Simulation summary

Crystal, Symmetry, Method, Magnetic moment [μ_B/atom]
Zn₇(CN₂)₆(OH)F, Cm, r2SCAN+rVV10, 0.00